DFT results

| crystal | symmetry | case | experiment | method | calculated Eg [eV] |
|---|---|---|---|---|---|
| trigonal Cd4Hg2STe5 | No. 156 | +2% [0001] uniaxial strain | - | HSE06 hybrid DFT | 0.15 |
| IrPt | P4/mmm | - | - | WC | 0.00 |
| rhombohedral Al2S3 | No. 167 | - | Al2S3 (wurtzite): band gap = 4.1 eV (298 K) | HSE06@PBE | 3.39 |
| cubic TiO2 | No. 225 | - | TiO2 (phase not stated): band gap = 3.2 eV | HSEsol | 2.51 |
| trigonal SnGe2Te3 | No. 156 | - | - | GGA-PBEsol | 0.37 |
| ilmenite-type LiAsO3 | No. 148 | - | - | HSE06@PBE | 5.78 |
| trigonal ScGe2SbTe5 | No. 156 | - | - | HSE06 hybrid DFT | 0.64 |
| tetragonal LiInCl2 | No. 123 | - | - | HSE06 hybrid DFT | 2.35 |
| monoclinic Sn5Ge11 | No. 6 | biaxially strained by +0.8% in the (001) plane | - | GGA-PBEsol | 0.00 |
| hexagonal Fe2Si | No. 194 | - | - | r2SCAN meta-GGA | 0.00 |
| orthorhombic ScTaO4 | No. 65 | - | - | r2SCAN meta-GGA | 3.05 |
| orthorhombic HfZr3O8 | No. 25 | biaxially strained by +2.4% in the (100) plane | - | PBE0@PBE | 6.86 |